Relaxed structures from a DFT study of these cases:
- a 2-atom Bi cluster on hydroxylated α-Al2O3(0001), with 15.3 bridging OH per nm²
- a single Bi adatom on hydroxylated α-Al2O3(0001), with 15.3 bridging OH per nm²
- a 3-atom Bi cluster on hydroxylated α-Al2O3(0001), with 15.3 bridging OH per nm²
- a 4-atom Bi cluster on hydroxylated α-Al2O3(0001), with 15.3 bridging OH per nm²
- a 5-atom Bi cluster on hydroxylated α-Al2O3(0001), with 15.3 bridging OH per nm²
- a 6-atom Bi cluster on hydroxylated α-Al2O3(0001), with 15.3 bridging OH per nm²

They can include metastable forms and reference structures, such as a clean host or a free molecule. Learned potentials proposed many of the starting structures, and made any amorphous part.

A slab (Al49Bi5H21O84, net moment 1 μB), relaxed in rev-vdW-DF2 with the first 35 atoms held:
159
Lattice="12.5758 0 0 -6.2879 10.891 0 0 0 26" pbc="T T F"
Al 0.001 0 2
Al 8.085 1.556 2
Al 3.594 3.112 2
Al -0.897 4.668 2
Al 7.187 6.224 2
Al 2.696 7.78 2
Al -1.796 9.336 2
O 11.002 0.59 2.137
O 1.299 1.069 2.137
O 3.871 1.453 2.137
O 6.511 2.146 2.137
O 9.383 2.625 2.137
O -0.621 3.009 2.137
O 2.019 3.702 2.137
O 4.892 4.181 2.137
O 7.464 4.565 2.137
O -2.472 5.258 2.137
O 0.401 5.737 2.137
O 2.972 6.121 2.137
O 5.612 6.814 2.137
O -4.091 7.293 2.137
O -1.519 7.677 2.137
O 1.121 8.369 2.137
O 3.994 8.848 2.137
O 6.565 9.233 2.137
O -3.37 9.925 2.137
O -0.498 10.404 2.137
O 2.074 10.788 2.137
Al 5.39 1.038 3.002
Al 0.899 2.594 3.002
Al 8.984 4.149 3.002
Al 4.492 5.705 3.002
Al 0.001 7.261 3.002
Al -4.49 8.817 3.002
Al 3.594 10.373 3.002
Al 2.695 0.519 3.3
Al 10.78 2.075 3.301
Al 6.289 3.631 3.3
Al 1.797 5.186 3.301
Al -2.694 6.742 3.301
Al 5.391 8.299 3.301
Al 0.899 9.854 3.3
O 4.272 0.067 4.297
O 6.789 0.556 4.295
O 9.598 0.933 4.299
O -0.219 1.622 4.301
O 2.297 2.113 4.298
O 5.106 2.49 4.297
O 7.868 3.179 4.298
O 10.383 3.668 4.297
O 0.616 4.046 4.299
O 3.375 4.735 4.301
O 5.891 5.225 4.298
O 8.702 5.601 4.298
O -1.115 6.289 4.3
O 1.4 6.782 4.301
O 4.211 7.159 4.3
O 6.968 7.846 4.3
O -3.093 8.337 4.296
O -0.279 8.712 4.3
O 2.476 9.4 4.303
O 4.991 9.891 4.301
O -4.774 10.269 4.298
Al 8.084 1.555 5.176
Al 3.594 3.111 5.179
Al -0.898 4.666 5.179
Al 7.19 6.222 5.181
Al 2.698 7.778 5.177
Al -1.796 9.335 5.174
Al -6.287 10.89 5.181
Al 5.386 1.04 5.638
Al 0.894 2.593 5.641
Al 8.98 4.148 5.641
Al 4.493 5.704 5.64
Al -0.003 7.263 5.641
Al -4.494 8.817 5.641
Al 3.591 10.375 5.641
O 8.358 0.111 6.506
O 11.184 0.479 6.511
O 1.113 0.964 6.507
O 3.867 1.674 6.505
O 6.696 2.041 6.492
O 9.2 2.516 6.504
O -0.623 3.232 6.504
O 2.202 3.591 6.506
O 4.707 4.074 6.505
O 7.462 4.787 6.504
O -2.289 5.145 6.506
O 0.219 5.634 6.504
O 2.971 6.343 6.501
O 5.797 6.703 6.507
O 8.299 7.185 6.503
O -1.525 7.897 6.498
O 1.305 8.259 6.527
O 3.807 8.745 6.516
O 6.563 9.456 6.505
O -3.19 9.819 6.504
O -0.69 10.295 6.494
Al 2.693 0.518 7.439
Al 10.781 2.073 7.443
Al 6.291 3.627 7.435
Al 1.797 5.181 7.427
Al -2.697 6.738 7.439
Al 5.4 8.297 7.44
Al 0.883 9.857 7.436
Al 12.554 0.023 7.781
Al 8.063 1.577 7.769
Al 3.572 3.13 7.778
Al -0.919 4.687 7.775
Al 7.166 6.242 7.78
Al 2.685 7.791 7.772
Al -1.824 9.348 7.765
O 6.896 0.45 8.607
O 9.601 1.08 8.628
O 5.116 2.64 8.624
O 0.627 4.207 8.63
O 8.708 5.754 8.634
O 4.227 7.307 8.626
O -0.277 8.869 8.627
O -4.765 10.427 8.634
H 4.851 0.618 8.676
O -0.418 1.549 8.693
O 2.432 2.003 8.667
H 0.344 2.171 8.719
O 7.664 3.098 8.688
O 10.519 3.558 8.671
H 8.425 3.721 8.723
O 3.183 4.662 8.688
O 6.026 5.111 8.67
H 3.96 5.266 8.702
O -1.314 6.218 8.676
O 1.571 6.664 8.698
H -0.573 6.863 8.693
O 6.772 7.771 8.691
O -2.965 8.227 8.65
H 7.54 8.387 8.718
O 2.299 9.329 8.722
O 5.129 9.781 8.673
H 3.051 9.973 8.702
O -2.201 10.884 8.689
H 7.123 0.267 9.539
H 9.734 1.347 9.55
H 2.799 1.741 9.527
H 5.293 2.881 9.544
H -1.667 3.272 9.513
H 0.774 4.486 9.545
H 6.418 4.823 9.51
H 8.877 6.031 9.546
H 2.057 6.287 9.453
H 4.415 7.542 9.546
H -2.618 7.981 9.528
H 5.519 9.496 9.515
H -0.189 9.155 9.552
H -4.61 10.696 9.551
Bi 2.252 9.148 11.547
Bi 0.229 6.98 11.842
Bi 4.382 0.164 12.07
Bi 7.226 0.736 12.227
Bi -2.298 8.177 12.383

A slab (Al49Bi5H21O84, net moment 1 μB), relaxed in PBEsol with the first 35 atoms held:
159
Lattice="12.5758 0 0 -6.2879 10.891 0 0 0 26" pbc="T T F"
Al 0.001 0 2
Al 8.085 1.556 2
Al 3.594 3.112 2
Al -0.897 4.668 2
Al 7.187 6.224 2
Al 2.696 7.78 2
Al -1.796 9.336 2
O 11.002 0.59 2.137
O 1.299 1.069 2.137
O 3.871 1.453 2.137
O 6.511 2.146 2.137
O 9.383 2.625 2.137
O -0.621 3.009 2.137
O 2.019 3.702 2.137
O 4.892 4.181 2.137
O 7.464 4.565 2.137
O -2.472 5.258 2.137
O 0.401 5.737 2.137
O 2.972 6.121 2.137
O 5.612 6.814 2.137
O -4.091 7.293 2.137
O -1.519 7.677 2.137
O 1.121 8.369 2.137
O 3.994 8.848 2.137
O 6.565 9.233 2.137
O -3.37 9.925 2.137
O -0.498 10.404 2.137
O 2.074 10.788 2.137
Al 5.39 1.038 3.002
Al 0.899 2.594 3.002
Al 8.984 4.149 3.002
Al 4.492 5.705 3.002
Al 0.001 7.261 3.002
Al -4.49 8.817 3.002
Al 3.594 10.373 3.002
Al 2.695 0.518 3.292
Al 10.78 2.075 3.294
Al 6.289 3.63 3.292
Al 1.797 5.187 3.293
Al -2.693 6.742 3.293
Al 5.389 8.3 3.293
Al 0.9 9.854 3.293
O 4.276 0.064 4.289
O 6.787 0.558 4.286
O 9.598 0.935 4.288
O -0.217 1.623 4.291
O 2.294 2.112 4.285
O 5.107 2.489 4.288
O 7.866 3.183 4.292
O 10.379 3.67 4.289
O 0.617 4.045 4.289
O 3.376 4.734 4.289
O 5.888 5.224 4.291
O 8.7 5.6 4.291
O -1.114 6.289 4.291
O 1.4 6.78 4.291
O 4.21 7.155 4.289
O 6.969 7.848 4.289
O -3.092 8.335 4.285
O -0.277 8.71 4.289
O 2.477 9.404 4.291
O 4.99 9.894 4.287
O -4.771 10.269 4.287
Al 8.084 1.556 5.165
Al 3.592 3.108 5.16
Al -0.897 4.665 5.166
Al 7.186 6.226 5.16
Al 2.698 7.782 5.169
Al -1.791 9.33 5.163
Al -6.287 10.89 5.169
Al 5.389 1.033 5.622
Al 0.891 2.59 5.623
Al 8.977 4.153 5.626
Al 4.491 5.707 5.62
Al 0.007 7.259 5.627
Al -4.493 8.82 5.62
Al 3.59 10.379 5.626
O 8.356 0.126 6.483
O 11.186 0.485 6.489
O 1.116 0.963 6.487
O 3.861 1.665 6.473
O 6.694 2.041 6.476
O 9.191 2.526 6.489
O -0.624 3.236 6.483
O 2.198 3.581 6.487
O 4.694 4.072 6.487
O 7.451 4.798 6.493
O -2.289 5.146 6.489
O 0.218 5.63 6.491
O 2.977 6.33 6.486
O 5.793 6.713 6.489
O 8.306 7.186 6.475
O -1.516 7.894 6.48
O 1.316 8.246 6.499
O 3.807 8.743 6.479
O 6.567 9.467 6.474
O -3.18 9.801 6.485
O -0.679 10.291 6.482
Al 2.699 0.494 7.408
Al 10.777 2.078 7.416
Al 6.274 3.635 7.395
Al 1.803 5.177 7.409
Al -2.69 6.736 7.408
Al 5.395 8.334 7.415
Al 0.908 9.849 7.416
Al 3.547 3.086 7.742
Al 7.175 6.272 7.736
Al -1.807 9.339 7.747
Al -0.015 0.035 7.761
Al 8.052 1.593 7.752
Al -0.918 4.687 7.753
Al 2.713 7.772 7.758
O 6.905 0.455 8.617
H 4.87 0.578 8.64
O 9.594 1.102 8.594
O 5.118 2.668 8.562
O -2.052 3.558 8.646
O 0.629 4.197 8.601
O 5.954 5.189 8.643
O 8.693 5.75 8.603
O 6.79 7.799 8.634
O -2.936 8.208 8.648
O -0.259 8.86 8.604
O 2.311 9.334 8.636
O 5.115 9.815 8.616
H 3.083 9.956 8.617
O -4.759 10.403 8.592
O -0.417 1.563 8.664
O 2.439 1.957 8.651
H 0.342 2.195 8.677
O 7.635 3.139 8.657
H 8.402 3.762 8.678
O 3.163 4.604 8.679
H 4.037 5.049 8.679
O -1.314 6.216 8.662
O 1.593 6.646 8.673
H -0.559 6.852 8.676
O 4.255 7.441 8.673
H 7.543 8.437 8.659
O -2.203 10.87 8.652
H 4.704 6.594 8.866
H 2.078 6.31 9.446
H -2.484 7.888 9.447
H 5.407 9.404 9.446
H 7.21 0.235 9.517
H 9.746 1.333 9.522
H 2.885 1.66 9.463
H 5.33 2.679 9.509
H -1.622 3.229 9.453
H 0.783 4.51 9.503
H 6.328 4.846 9.473
H 8.852 6.069 9.502
H -0.125 9.147 9.525
H -4.596 10.688 9.502
Bi 2.142 9.343 11.513
Bi 5.279 1.398 12.148
Bi 8.245 1.346 12.395
Bi -0.692 9.365 12.596
Bi 1.633 10.006 14.397

A slab (Al49Bi5H21O84, net moment 1 μB), relaxed in rev-vdW-DF2 with the first 35 atoms held:
159
Lattice="12.5758 0 0 -6.2879 10.891 0 0 0 26" pbc="T T F"
Al 0.001 0 2
Al 8.085 1.556 2
Al 3.594 3.112 2
Al -0.897 4.668 2
Al 7.187 6.224 2
Al 2.696 7.78 2
Al -1.796 9.336 2
O 11.002 0.59 2.137
O 1.299 1.069 2.137
O 3.871 1.453 2.137
O 6.511 2.146 2.137
O 9.383 2.625 2.137
O -0.621 3.009 2.137
O 2.019 3.702 2.137
O 4.892 4.181 2.137
O 7.464 4.565 2.137
O -2.472 5.258 2.137
O 0.401 5.737 2.137
O 2.972 6.121 2.137
O 5.612 6.814 2.137
O -4.091 7.293 2.137
O -1.519 7.677 2.137
O 1.121 8.369 2.137
O 3.994 8.848 2.137
O 6.565 9.233 2.137
O -3.37 9.925 2.137
O -0.498 10.404 2.137
O 2.074 10.788 2.137
Al 5.39 1.038 3.002
Al 0.899 2.594 3.002
Al 8.984 4.149 3.002
Al 4.492 5.705 3.002
Al 0.001 7.261 3.002
Al -4.49 8.817 3.002
Al 3.594 10.373 3.002
Al 2.695 0.519 3.3
Al 10.78 2.075 3.302
Al 6.289 3.63 3.3
Al 1.797 5.187 3.301
Al -2.693 6.742 3.301
Al 5.389 8.3 3.301
Al 0.899 9.854 3.3
O 4.274 0.065 4.299
O 6.789 0.559 4.295
O 9.599 0.937 4.297
O -0.217 1.622 4.301
O 2.297 2.112 4.296
O 5.106 2.491 4.298
O 7.865 3.181 4.303
O 10.381 3.67 4.299
O 0.616 4.045 4.299
O 3.376 4.732 4.3
O 5.89 5.224 4.302
O 8.699 5.601 4.301
O -1.115 6.287 4.301
O 1.403 6.778 4.299
O 4.209 7.156 4.3
O 6.967 7.846 4.3
O -3.091 8.335 4.295
O -0.279 8.71 4.297
O 2.477 9.403 4.299
O 4.992 9.894 4.296
O -4.772 10.269 4.297
Al 8.086 1.555 5.181
Al 3.591 3.109 5.175
Al -0.897 4.665 5.182
Al 7.186 6.226 5.176
Al 2.697 7.782 5.181
Al -1.792 9.33 5.176
Al -6.287 10.89 5.183
Al 5.389 1.033 5.637
Al 0.891 2.591 5.64
Al 8.978 4.152 5.643
Al 4.49 5.707 5.638
Al 0.005 7.258 5.642
Al -4.492 8.819 5.637
Al 3.592 10.378 5.641
O 8.357 0.125 6.498
O 11.186 0.486 6.507
O 1.117 0.964 6.508
O 3.864 1.667 6.498
O 6.69 2.042 6.5
O 9.191 2.526 6.511
O -0.626 3.232 6.505
O 2.198 3.583 6.508
O 4.697 4.076 6.512
O 7.451 4.795 6.515
O -2.291 5.147 6.511
O 0.219 5.629 6.511
O 2.975 6.327 6.51
O 5.791 6.71 6.516
O 8.308 7.186 6.498
O -1.517 7.893 6.501
O 1.315 8.247 6.509
O 3.811 8.743 6.498
O 6.568 9.464 6.497
O -3.181 9.805 6.503
O -0.677 10.292 6.497
Al 2.698 0.496 7.433
Al 10.776 2.076 7.444
Al 6.277 3.632 7.424
Al 1.8 5.177 7.44
Al -2.687 6.739 7.438
Al 5.396 8.333 7.443
Al 0.909 9.847 7.433
Al -0.014 0.036 7.787
Al 8.052 1.587 7.78
Al 3.551 3.089 7.769
Al -0.92 4.686 7.781
Al 7.177 6.268 7.763
Al 2.709 7.775 7.777
Al -1.803 9.343 7.771
O 6.912 0.449 8.646
O 9.595 1.1 8.624
O 5.114 2.657 8.61
O 0.625 4.197 8.632
O 8.697 5.754 8.634
O -0.258 8.862 8.625
O 2.31 9.336 8.649
O 5.121 9.816 8.649
H 3.073 9.961 8.636
O -4.759 10.407 8.623
H 4.86 0.593 8.684
O -0.418 1.56 8.694
O 2.429 1.968 8.671
H 0.337 2.191 8.72
O 7.638 3.128 8.69
O 10.511 3.564 8.67
H 8.406 3.744 8.721
O 3.159 4.601 8.714
H 4.013 5.072 8.732
O 5.967 5.18 8.683
O -1.313 6.214 8.694
O 1.572 6.658 8.683
H -0.556 6.844 8.719
O 4.244 7.447 8.708
O 6.788 7.791 8.669
O -2.942 8.22 8.672
H 7.542 8.421 8.705
O -2.201 10.874 8.673
H 4.684 6.612 8.946
H 7.219 0.212 9.54
H 2.823 1.69 9.514
H 5.306 2.8 9.547
H -1.688 3.272 9.515
H 0.783 4.468 9.547
H 6.354 4.875 9.521
H 8.857 6.042 9.543
H 1.972 6.378 9.522
H -2.536 7.935 9.507
H 5.406 9.437 9.495
H -4.595 10.657 9.543
H 9.754 1.299 9.557
H -0.116 9.125 9.55
Bi 2.578 9.159 11.578
Bi 5.021 0.296 12.078
Bi 7.925 1.028 12.511
Bi -0.202 8.401 12.581
Bi 1.862 9.601 14.484

A slab (Al49Bi6H21O84), relaxed in r2SCAN+rVV10 with the first 35 atoms held:
160
Lattice="12.5758 0 0 -6.2879 10.891 0 0 0 26" pbc="T T F"
Al 0.001 0 2
Al 8.085 1.556 2
Al 3.594 3.112 2
Al -0.897 4.668 2
Al 7.187 6.224 2
Al 2.696 7.78 2
Al -1.796 9.336 2
O 11.002 0.59 2.137
O 1.299 1.069 2.137
O 3.871 1.453 2.137
O 6.511 2.146 2.137
O 9.383 2.625 2.137
O -0.621 3.009 2.137
O 2.019 3.702 2.137
O 4.892 4.181 2.137
O 7.464 4.565 2.137
O -2.472 5.258 2.137
O 0.401 5.737 2.137
O 2.972 6.121 2.137
O 5.612 6.814 2.137
O -4.091 7.293 2.137
O -1.519 7.677 2.137
O 1.121 8.369 2.137
O 3.994 8.848 2.137
O 6.565 9.233 2.137
O -3.37 9.925 2.137
O -0.498 10.404 2.137
O 2.074 10.788 2.137
Al 5.39 1.038 3.002
Al 0.899 2.594 3.002
Al 8.984 4.149 3.002
Al 4.492 5.705 3.002
Al 0.001 7.261 3.002
Al -4.49 8.817 3.002
Al 3.594 10.373 3.002
Al 2.696 0.519 3.28
Al 10.78 2.075 3.279
Al 6.289 3.631 3.279
Al 1.797 5.187 3.28
Al -2.694 6.743 3.279
Al 5.39 8.298 3.279
Al 0.899 9.854 3.28
O 4.275 0.065 4.281
O 6.789 0.559 4.278
O 9.598 0.932 4.279
O -0.216 1.621 4.281
O 2.297 2.115 4.279
O 5.106 2.488 4.279
O 7.868 3.177 4.279
O 10.383 3.671 4.277
O 0.614 4.044 4.28
O 3.377 4.732 4.28
O 5.89 5.227 4.277
O 8.699 5.601 4.277
O -1.113 6.289 4.28
O 1.399 6.783 4.278
O 4.208 7.156 4.279
O 6.971 7.845 4.28
O -3.092 8.339 4.279
O -0.284 8.712 4.28
O 2.479 9.4 4.281
O 4.992 9.895 4.279
O -4.775 10.268 4.279
Al 0.002 -0.001 5.149
Al 7.187 6.221 5.148
Al 8.085 1.555 5.152
Al 3.595 3.11 5.154
Al -0.898 4.668 5.153
Al 2.695 7.778 5.153
Al -1.794 9.334 5.155
Al 5.387 1.037 5.611
Al 0.896 2.595 5.61
Al 8.982 4.15 5.609
Al 4.488 5.706 5.612
Al -0.002 7.261 5.612
Al -4.491 8.816 5.61
Al 3.59 10.374 5.61
O 8.362 0.12 6.468
O 11.186 0.48 6.474
O 1.113 0.963 6.468
O 3.869 1.676 6.466
O 6.693 2.031 6.468
O 9.193 2.518 6.46
O -0.624 3.23 6.467
O 2.202 3.588 6.47
O 4.705 4.076 6.466
O 7.461 4.786 6.459
O -2.285 5.149 6.46
O 0.215 5.632 6.468
O 2.968 6.344 6.462
O 5.799 6.701 6.469
O 8.299 7.187 6.467
O -1.519 7.901 6.467
O 1.304 8.256 6.472
O 3.806 8.744 6.465
O 6.565 9.453 6.462
O -3.187 9.811 6.471
O -0.685 10.299 6.468
Al 2.701 0.516 7.394
Al 10.771 2.078 7.39
Al 6.287 3.626 7.388
Al 1.8 5.185 7.395
Al -2.69 6.74 7.392
Al 5.386 8.297 7.385
Al 0.897 9.853 7.391
Al 12.562 0.015 7.715
Al 8.063 1.575 7.724
Al 3.571 3.13 7.726
Al -0.918 4.689 7.724
Al 7.171 6.232 7.714
Al 2.675 7.794 7.725
Al -1.817 9.353 7.727
O 6.938 0.443 8.612
O 9.607 1.112 8.583
O -0.398 1.556 8.62
O 2.444 1.997 8.611
H 0.35 2.182 8.583
O 5.112 2.657 8.572
O 7.661 3.099 8.622
O 10.506 3.566 8.576
H 8.415 3.713 8.642
O 0.622 4.21 8.567
O 3.17 4.651 8.629
O 6.044 5.111 8.613
O 8.71 5.765 8.563
O -1.321 6.208 8.631
O 1.554 6.667 8.619
O 4.223 7.325 8.553
O 6.779 7.765 8.627
O -2.946 8.221 8.613
H 7.534 8.383 8.641
O -0.275 8.88 8.575
O 2.282 9.328 8.621
O 5.151 9.781 8.6
H 3.031 9.949 8.61
O -4.766 10.43 8.567
O -2.217 10.876 8.631
H 4.824 0.601 8.658
H 3.925 5.263 8.662
H -0.567 6.821 8.664
H 2.828 1.715 9.446
H 6.443 4.809 9.434
H -2.562 7.935 9.446
H 5.531 9.509 9.443
H 7.326 0.179 9.45
H 9.733 1.419 9.488
H 5.274 2.919 9.479
H -1.833 3.36 9.486
H 0.78 4.451 9.481
H 8.879 5.981 9.481
H 1.941 6.387 9.453
H 4.388 7.469 9.489
H -0.122 9.15 9.481
H -4.612 10.662 9.485
Bi -0.206 2.041 11.487
Bi 6.7 7.186 11.569
Bi 3.624 9.79 11.635
Bi 9.775 1.875 12.604
Bi 6.291 10.07 12.618
Bi 4.098 6.874 12.654

A slab (Al49Bi6H21O84), relaxed in r2SCAN+rVV10 with the first 35 atoms held:
160
Lattice="12.5758 0 0 -6.2879 10.891 0 0 0 26" pbc="T T F"
Al 0.001 0 2
Al 8.085 1.556 2
Al 3.594 3.112 2
Al -0.897 4.668 2
Al 7.187 6.224 2
Al 2.696 7.78 2
Al -1.796 9.336 2
O 11.002 0.59 2.137
O 1.299 1.069 2.137
O 3.871 1.453 2.137
O 6.511 2.146 2.137
O 9.383 2.625 2.137
O -0.621 3.009 2.137
O 2.019 3.702 2.137
O 4.892 4.181 2.137
O 7.464 4.565 2.137
O -2.472 5.258 2.137
O 0.401 5.737 2.137
O 2.972 6.121 2.137
O 5.612 6.814 2.137
O -4.091 7.293 2.137
O -1.519 7.677 2.137
O 1.121 8.369 2.137
O 3.994 8.848 2.137
O 6.565 9.233 2.137
O -3.37 9.925 2.137
O -0.498 10.404 2.137
O 2.074 10.788 2.137
Al 5.39 1.038 3.002
Al 0.899 2.594 3.002
Al 8.984 4.149 3.002
Al 4.492 5.705 3.002
Al 0.001 7.261 3.002
Al -4.49 8.817 3.002
Al 3.594 10.373 3.002
Al 2.696 0.519 3.28
Al 10.78 2.074 3.279
Al 6.289 3.631 3.28
Al 1.798 5.186 3.279
Al -2.695 6.743 3.279
Al 5.392 8.298 3.279
Al 0.898 9.856 3.279
O 4.276 0.068 4.28
O 6.788 0.561 4.277
O 9.599 0.933 4.276
O -0.213 1.619 4.28
O 2.298 2.117 4.278
O 5.105 2.491 4.279
O 7.87 3.177 4.279
O 10.382 3.67 4.277
O 0.614 4.045 4.28
O 3.375 4.735 4.284
O 5.888 5.227 4.278
O 8.7 5.599 4.278
O -1.114 6.288 4.281
O 1.397 6.783 4.282
O 4.205 7.155 4.279
O 6.971 7.844 4.278
O -3.089 8.338 4.279
O -0.284 8.711 4.281
O 2.478 9.401 4.279
O 4.993 9.894 4.276
O -4.772 10.266 4.278
Al -0.899 4.665 5.146
Al 2.695 7.782 5.146
Al 8.086 1.555 5.154
Al 3.595 3.111 5.156
Al 7.187 6.221 5.152
Al -1.795 9.339 5.155
Al -6.282 10.886 5.152
Al 5.388 1.045 5.613
Al 0.899 2.587 5.61
Al 8.976 4.147 5.611
Al 4.487 5.707 5.613
Al -0.002 7.264 5.608
Al -4.487 8.815 5.612
Al 3.594 10.376 5.605
O 8.365 0.129 6.453
O 11.192 0.47 6.464
O 1.12 0.959 6.467
O 3.87 1.681 6.467
O 6.696 2.043 6.464
O 9.201 2.518 6.465
O -0.625 3.221 6.46
O 2.199 3.591 6.469
O 4.698 4.081 6.471
O 7.46 4.789 6.463
O -2.291 5.138 6.471
O 0.206 5.631 6.473
O 2.958 6.35 6.472
O 5.794 6.702 6.465
O 8.3 7.183 6.461
O -1.513 7.885 6.474
O 1.3 8.268 6.477
O 3.813 8.741 6.457
O 6.57 9.453 6.461
O -3.176 9.806 6.467
O -0.685 10.3 6.463
Al 2.709 0.511 7.391
Al 10.78 2.05 7.393
Al 6.285 3.634 7.397
Al 1.787 5.186 7.382
Al -2.7 6.734 7.391
Al 5.399 8.294 7.39
Al 0.903 9.896 7.389
Al 12.568 0.011 7.723
Al 8.069 1.596 7.73
Al 3.565 3.143 7.732
Al -0.934 4.636 7.709
Al 7.165 6.241 7.723
Al 2.691 7.814 7.705
Al -1.79 9.333 7.728
O 6.928 0.477 8.577
H 4.848 0.588 8.635
O 9.606 1.085 8.56
O -0.416 1.53 8.626
O 2.45 1.997 8.616
O 5.104 2.671 8.575
O 7.66 3.111 8.629
O 10.521 3.525 8.604
O 0.621 4.226 8.56
O 3.143 4.681 8.624
O 6.033 5.119 8.607
O 8.705 5.776 8.579
O -1.325 6.152 8.643
O 1.484 6.741 8.616
O 4.207 7.318 8.567
O 6.762 7.763 8.622
O -2.925 8.21 8.592
O -0.241 8.998 8.635
O 2.309 9.348 8.598
O 5.144 9.775 8.597
H 3.054 9.977 8.591
O -4.755 10.428 8.57
O -2.199 10.869 8.617
H 0.342 2.138 8.652
H 8.405 3.735 8.669
H 3.898 5.293 8.658
H -0.481 6.622 8.657
H 7.509 8.385 8.658
H 0.188 8.162 8.85
H 2.843 1.717 9.446
H 7.204 0.184 9.453
H 9.751 1.286 9.486
H 5.291 2.897 9.486
H -1.697 3.248 9.452
H 0.809 4.385 9.486
H 6.409 4.85 9.45
H 8.816 6.07 9.49
H 1.822 6.474 9.478
H 4.385 7.552 9.479
H -2.675 7.958 9.488
H 5.489 9.509 9.453
H -4.604 10.677 9.482
Bi -1.062 9.587 11.485
Bi -1.573 5.617 11.572
Bi 2.879 9.355 11.597
Bi -3.317 7.627 12.51
Bi 7.496 0.492 12.639
Bi 0.578 7.564 12.649

A slab (Al49Bi6H21O84), relaxed in r2SCAN+rVV10 with the first 35 atoms held:
160
Lattice="12.5758 0 0 -6.2879 10.891 0 0 0 26" pbc="T T F"
Al 0.001 0 2
Al 8.085 1.556 2
Al 3.594 3.112 2
Al -0.897 4.668 2
Al 7.187 6.224 2
Al 2.696 7.78 2
Al -1.796 9.336 2
O 11.002 0.59 2.137
O 1.299 1.069 2.137
O 3.871 1.453 2.137
O 6.511 2.146 2.137
O 9.383 2.625 2.137
O -0.621 3.009 2.137
O 2.019 3.702 2.137
O 4.892 4.181 2.137
O 7.464 4.565 2.137
O -2.472 5.258 2.137
O 0.401 5.737 2.137
O 2.972 6.121 2.137
O 5.612 6.814 2.137
O -4.091 7.293 2.137
O -1.519 7.677 2.137
O 1.121 8.369 2.137
O 3.994 8.848 2.137
O 6.565 9.233 2.137
O -3.37 9.925 2.137
O -0.498 10.404 2.137
O 2.074 10.788 2.137
Al 5.39 1.038 3.002
Al 0.899 2.594 3.002
Al 8.984 4.149 3.002
Al 4.492 5.705 3.002
Al 0.001 7.261 3.002
Al -4.49 8.817 3.002
Al 3.594 10.373 3.002
Al 2.695 0.519 3.28
Al 10.78 2.074 3.28
Al 6.29 3.631 3.279
Al 1.797 5.187 3.279
Al -2.694 6.743 3.279
Al 5.39 8.299 3.28
Al 0.899 9.854 3.279
O 4.275 0.065 4.28
O 6.789 0.559 4.277
O 9.599 0.932 4.279
O -0.215 1.621 4.282
O 2.297 2.116 4.279
O 5.106 2.488 4.277
O 7.87 3.176 4.28
O 10.383 3.671 4.278
O 0.615 4.045 4.28
O 3.376 4.733 4.279
O 5.89 5.227 4.277
O 8.7 5.6 4.278
O -1.114 6.289 4.28
O 1.399 6.783 4.277
O 4.208 7.156 4.279
O 6.97 7.844 4.282
O -3.093 8.338 4.279
O -0.285 8.712 4.279
O 2.479 9.401 4.279
O 4.993 9.895 4.279
O -4.776 10.268 4.28
Al 3.595 3.111 5.148
Al 8.087 1.553 5.153
Al -0.896 4.667 5.151
Al 7.189 6.221 5.151
Al 2.695 7.779 5.151
Al -1.797 9.334 5.153
Al -6.286 10.89 5.157
Al 5.388 1.036 5.608
Al 0.896 2.593 5.613
Al 8.983 4.148 5.61
Al 4.489 5.708 5.609
Al -0.003 7.264 5.609
Al -4.495 8.816 5.614
Al 3.593 10.373 5.613
O 8.362 0.121 6.465
O 11.187 0.476 6.472
O 1.111 0.963 6.469
O 3.867 1.675 6.46
O 6.695 2.03 6.466
O 9.199 2.519 6.467
O -0.619 3.233 6.468
O 2.201 3.592 6.475
O 4.704 4.074 6.46
O 7.463 4.787 6.459
O -2.288 5.145 6.468
O 0.213 5.634 6.465
O 2.969 6.342 6.464
O 5.796 6.7 6.471
O 8.299 7.186 6.469
O -1.521 7.9 6.466
O 1.304 8.258 6.467
O 3.807 8.742 6.465
O 6.566 9.454 6.472
O -3.188 9.812 6.471
O -0.684 10.299 6.466
Al 2.691 0.518 7.392
Al 10.783 2.071 7.394
Al 6.292 3.626 7.38
Al 1.792 5.19 7.386
Al -2.693 6.741 7.393
Al 5.388 8.295 7.396
Al 0.9 9.852 7.391
Al 12.556 0.016 7.734
Al 8.065 1.575 7.725
Al 3.579 3.122 7.713
Al -0.922 4.686 7.72
Al 7.169 6.236 7.72
Al 2.675 7.803 7.72
Al -1.817 9.352 7.723
O 6.94 0.443 8.613
H 4.835 0.614 8.602
O 9.605 1.1 8.573
O -0.422 1.541 8.634
O 2.447 2.009 8.607
O 5.118 2.656 8.558
O 7.661 3.099 8.623
O -2.042 3.554 8.614
O 0.622 4.227 8.586
O 3.199 4.665 8.615
O 6.035 5.106 8.597
H 3.953 5.286 8.604
O 8.709 5.762 8.565
O -1.32 6.209 8.628
O 1.544 6.671 8.603
O 4.212 7.319 8.565
O 6.767 7.757 8.634
O -2.946 8.225 8.612
O -0.277 8.881 8.573
O 2.272 9.321 8.628
O 5.137 9.775 8.609
O -4.763 10.442 8.583
O -2.206 10.887 8.614
H 0.335 2.151 8.669
H 8.414 3.714 8.655
H -0.572 6.83 8.651
H 7.52 8.374 8.668
H 3.027 9.933 8.659
H 7.341 0.154 9.438
H -1.645 3.27 9.441
H 6.399 4.788 9.431
H -2.565 7.947 9.45
H 9.765 1.359 9.48
H 2.793 1.728 9.461
H 5.287 2.898 9.473
H 0.712 4.569 9.477
H 8.88 5.989 9.48
H 1.908 6.446 9.464
H 4.35 7.552 9.488
H -0.118 9.143 9.48
H 5.477 9.505 9.466
H -4.606 10.711 9.491
Bi 3.029 4.437 11.485
Bi 4.867 0.837 11.706
Bi 6.451 6.648 11.678
Bi 5.561 3.777 12.598
Bi 3.858 7.259 12.599
Bi 2.34 1.634 12.685
